Calculated properties

| Formula | Symmetry | Case | Theory | Remark | Surface energy [J/m2] |
|---|---|---|---|---|---|
| CaPbZn (10-12) | P6_3mc | - | r²SCAN | - | 0.73 |
| Al7Cr (331) | Fm-3m | - | r²SCAN | - | 1.15 |
| BiS2Sc (20-1) | C2/c | - | r2SCAN+rVV10 | perhaps lowered by a distortion | 0.59 |
| MoRe2Ti3 (131) | Cmmm | - | r²SCAN | - | 2.61 |
| SrTi5O11 | P21/c | (011) surface | r²SCAN | - | 0.92 |
| GeRhTa (101) | Pnma | - | r²SCAN | - | 2.39 |
| Zn3P2S8 | C2 | (110) surface | r²SCAN | perhaps lowered by a distortion | 0.21 |
| Mo2Nb2W3 (10-17) | R-3m | - | r²SCAN | - | 3.09 |